DFT results

otherwise H-terminated Si(001)-2×1, band of the bend of GeH bonded to Ge and two Si (2 modes per cell) at the reacting site after the step SbH3(g) → SbH2* + H* (at the two atoms of one dimer (bare Ge and bare Ge)), 2.4 nm² supercell by r2SCAN+rVV10 (remark: the product may have lower forms) => harmonic wave number of the lowest-energy mode in the band 562 cm⁻¹, highest harmonic frequency in the band 577 cm⁻¹
bare copper(111), reaction CoCp2 → C10H9Co* + H* (by C-H scission; CoCp2 = bis(cyclopentadienyl)cobalt) at a full inhibitor layer of aniline (bound by aniline → C6H6N* + ½ H2; 5.4 per nm²), less one molecule per cell,, 1.48 nm² surface unit cell by optB88-vdW//r2SCAN+rVV10 (remark: not checked against measurements; a higher saddle may lie on the way; an unconfirmed saddle) => energy of the transition state with respect to the separated reactants 2.72 eV, transition-state energy relative to the adsorbed state 3.68 eV, shift of the transition-state energy by the inhibitor, inhibited less uninhibited surface, each at its best site 2.71 eV
gas-phase dissociative electron attachment e⁻ + nPrCHO → CH2CHO + C2H5⁻, parent molecule: butanal by PBE0-D3(BJ)//ωB97X-D3(BJ) (remark: not checked against measurements) => 0 K thermochemical threshold energy 3.71 eV
amorphous SiO2 surface at a coverage of 4.1 OH per nm², surface Si atom (bonded to 3 O, and to F of the adsorbate; 1.2 Å below the adsorbate-free surface's top heavy atom; one of 2 alike) beside reacted NF3 (split into FNO (with O from the slab, with no bond to the surface) and 2 × F (on Si)), 0.69 nm⁻² coverage by r2SCAN ΔSCF on r2SCAN+rVV10 geometries (remark: its lab check passed, but had no case like this; one small patch, and a learned potential made the glass; the surface is metastable, as it has a lower form; other products may be lower) => Si 2p3/2 core ionization energy (relative to the vacuum level of the surface with no adsorbate, calibrated using one experimental peak) 109.20 eV, Si 2p3/2 CLS relative to the substrate component 0.34 eV, initial-state component of the Si 2p3/2 binding energy shift with respect to the substrate line -0.07 eV, final-state contribution to the Si 2p3/2 core-level shift relative to the substrate peak 0.41 eV
gas-phase reaction SiH3Cl + H2O → SiH2Cl(OH) + H2 by PBE0-D3(BJ) => reaction enthalpy at 298 K -82.4 kJ mol⁻¹, entropy change of the reaction at 298 K and 1 bar -14 J/(mol K)
MoNBr2/β-Mo2N(001) (mixed Mo/N termination) by rev-vdW-DF2 (remark: this method missed its lab check; some starts fell apart, so it may be short-lived) => energy of formation from Mo(s), HBr(g), NH3(g) and H2(g) -3.19 eV
amorphous InGaZnO4 surface at a coverage of 6.9 OH per nm², N atom (in C6H18HfN3; bonded to 2 C and Hf; one of 2 alike) of the adsorbed product of the step O-H* + Hf(NMe2)4 → O-Hf(NMe2)3* + HNMe2, 0.86 nm⁻² coverage by HSE06 ΔSCF on r2SCAN+rVV10 geometries (remark: not checked against measurements; one small patch, and a learned potential made the glass; the surface is metastable, as it has a lower form; the product may have lower forms) => N 1s core-level shift with respect to N bound to 2 C and Hf in gas-phase Hf(NMe2)4 -0.58 eV
an isolated pair of neutral Rb and Mo atoms, lowest electronic state found, spin-unrestricted by scalar-relativistic CCSD(T) (remark: unlike r2SCAN's) => difference between the numbers of majority- and minority-spin electrons at 1.2 Å 1
W (Im-3m), freestanding 1.19-nm-thick (111)-oriented thin film, number of atomic layers N = 13 by RPBE on rescaled r2SCAN geometries (remark: this method missed its lab check on elements' work functions) => electron work function 4.00 eV
HCl-dosed β-Si3N4(0001) with 6.0 nm⁻² NH2 and 6.0 nm⁻² NH, at HCl coverage 5.3 nm⁻², surface unit cell of 1.50 nm² by r2SCAN+rVV10 => number of cleaved back bonds in the supercell 0.0
amorphous phase of In-Ga-Zn-O with 3:1:2 cation stoichiometry, Zn atom (bonded to 4 O; 3.01 Å from the defect) at interstitial H (charge -1; as H on metal; nearest metals Zn at 1.7 Å, In at 1.9 Å, In at 2.8 Å, Zn at 3.0 Å and Zn at 3.2 Å) by r2SCAN (remark: not checked against measurements; a learned potential made the glass; usually not the lowest form at this charge; includes a lasting rearrangement of the glass; without the cell's charged background, about 0.2 eV higher per unit of positive charge; with the core hole its sign may differ) => Zn 1s binding energy shift in the initial-state approximation, relative to the Zn mean in the pristine film 0.31 eV, initial-state contribution to the Zn 1s binding energy shift, referenced to the same atom with no defect present 0.16 eV
ZrHfO4 (Pc), (H_{i}–H_{i}) defect complex, polar orthorhombic phase, Hf and Zr in alternate (001) planes, charge -1, spin 1/2, about C1 symmetry, nucleus: H with 1 H at 0.82 Å, 2 Zr at 2.10 to 2.53 Å and 1 Hf at 2.31 Å, part of the defect, 2.1 Å from the atom with the most spin by DD-PBE0 on HSE06 geometries (remark: this charge is never the stable one) => ¹H Fermi contact coupling 155 MHz, ¹H anisotropic hyperfine constant b (A∥ = a + 2b) 9.71 MHz, Voronoi spin population of the atom 0.163 electrons